DFT results

Q: What does GGA-PBEsol give for the (110) facet of tetragonal niobium phosphide (I4₁md, no. 109) (4.7 Å film)?
A: The surface energy is 2.30 J/m2.

Q: What does GGA-PBEsol give for the (110) facet of Heusler ZrCu₂Al (4.4 Å film)?
A: The surface energy is 1.90 J/m2.

Task: estimate the DFT-LDA result for the (001) surface of C54 TiSi2 (Fddd) (6.4 Å film) (remark: doubtful: it includes the strain energy of another functional's geometry).
Answer: surface energy 2.31 J/m2

Task: estimate the PET-OMAD-S (machine-learned potential) result for the (110) facet of tetragonal ScAlN₂ (P4/mmm, no. 123) (19.3 Å film).
Answer: surface energy 1.14 J/m2

Task: estimate the PET-OMAD-S (machine-learned potential) result for the (100) surface of Ga2AlSb3 (Imm2) (8.7 Å film).
Answer: surface energy 0.55 J/m2

Task: estimate the GGA-PBEsol result for the (110) facet of orthorhombic LaTh₃Zn₂ (Fmm2, no. 42) (7.3 Å film).
Answer: surface energy 1.26 J/m2

Task: estimate the LAK result for the (11-20) facet of trigonal Al₂AsBi (P3m1, no. 156) (12.8 Å film) (remark: doubtful: it includes the strain energy of another functional's geometry).
Answer: surface energy 0.40 J/m2

Q: What does PBE+D3(BJ) give for the (110) facet of cubic boron arsenide (16.9 Å film) (remark: doubtful: it includes the strain energy of another functional's geometry)?
A: The surface energy is 1.90 J/m2.